- orthorhombic Y<sub>2</sub>Cu<sub>2</sub>O<sub>2</sub>SeS (Imma): MACE-MPA-0+D3(BJ) (machine-learned potential) isotropic aggregate V<sub>S</sub> 2.369 km/s, elastic-constant Debye temperature T<sub>D</sub> 316.9 K
- monoclinic ordered Cd<sub>0.25</sub>Hg<sub>0.25</sub>Zn<sub>0.5</sub>Te<sub>0.75</sub>Se<sub>0.25</sub> (Pm): PET-MAD-S 1.6 (machine-learned potential) isotropic aggregate V<sub>S</sub> 1.685 km/s, elastic-constant Debye temperature T<sub>D</sub> 180.3 K
- monoclinic LiAl<sub>2</sub>Pt<sub>3</sub>Pd<sub>6</sub> (C2/m): r²SCAN isotropic aggregate V<sub>S</sub> 2.185 km/s, elastic-constant Debye temperature T<sub>D</sub> 300.2 K
- tetragonal Nb<sub>4</sub>CrN<sub>5</sub> (I4/m): PBEsol isotropic aggregate V<sub>S</sub> 3.817 km/s, elastic-constant Debye temperature T<sub>D</sub> 588.7 K
- Co2Ni3 (R-3m): PBEsol isotropic aggregate V<sub>S</sub> 3.568 km/s, elastic-constant Debye temperature T<sub>D</sub> 542.4 K
- CaZnAs (C2/m): PBEsol isotropic aggregate V<sub>S</sub> 2.441 km/s, elastic-constant Debye temperature T<sub>D</sub> 289.3 K
- Sc6Te4S (C2/m): PBEsol isotropic aggregate V<sub>S</sub> 2.367 km/s, elastic-constant Debye temperature T<sub>D</sub> 272.2 K
- monoclinic ordered BaZnSe<sub>1.5</sub>S<sub>0.5</sub> (Pm): MACE-MPA-0 (machine-learned potential) isotropic aggregate V<sub>S</sub> 1.652 km/s, elastic-constant Debye temperature T<sub>D</sub> 166.1 K
- orthorhombic ordered MnAlSi<sub>0.5</sub>Ge<sub>0.5</sub> (Imma): PET-OMat-S (machine-learned potential) isotropic aggregate V<sub>S</sub> 3.557 km/s, elastic-constant Debye temperature T<sub>D</sub> 485.6 K
- orthorhombic Sr<sub>2</sub>CaPdAl<sub>3</sub>Ge<sub>2</sub> (Amm2): MACE-MPA-0 (machine-learned potential) isotropic aggregate V<sub>S</sub> 2.523 km/s, elastic-constant Debye temperature T<sub>D</sub> 294.9 K
- rhombohedral RbNa<sub>2</sub>Au<sub>3</sub>BiSb (R3m): SevenNet-l3i5+D3(BJ) (machine-learned potential) isotropic aggregate V<sub>S</sub> 1.156 km/s, elastic-constant Debye temperature T<sub>D</sub> 129.1 K
- cubic Ba<sub>3</sub>RaF<sub>8</sub> (Pm-3m): PET-MAD-S 1.6 (machine-learned potential) isotropic aggregate V<sub>S</sub> 2.228 km/s, elastic-constant Debye temperature T<sub>D</sub> 271.7 K
- monoclinic ordered Mg<sub>0.5</sub>Cd<sub>1.5</sub>SnO<sub>4</sub> (Pm): SevenNet-l3i5 (machine-learned potential) isotropic aggregate V<sub>S</sub> 2.571 km/s, elastic-constant Debye temperature T<sub>D</sub> 368.3 K
- orthorhombic VCrFe<sub>10</sub>Pd<sub>4</sub> (Cmmm): PET-OMat-S (machine-learned potential) (remark: doubtful: it relaxed to a cell whose proportions differ from the given one's by over 8%) isotropic aggregate V<sub>S</sub> 1.772 km/s, elastic-constant Debye temperature T<sub>D</sub> 255.7 K
- monoclinic Co<sub>3</sub>CuAl (P2/m): EAM (force field) isotropic aggregate V<sub>S</sub> 2.463 km/s, elastic-constant Debye temperature T<sub>D</sub> 357.9 K
- monoclinic NbPtAg<sub>3</sub>Pd (Pm): PBEsol isotropic aggregate V<sub>S</sub> 2.012 km/s, elastic-constant Debye temperature T<sub>D</sub> 267.9 K